Computed values

α-As2Te3 in C2/m, interstitial Si; DFT-HSE06 (remark: the guest may have taken a host atom's site); r_min(Si–As), charge state q = +2: 2.39 Å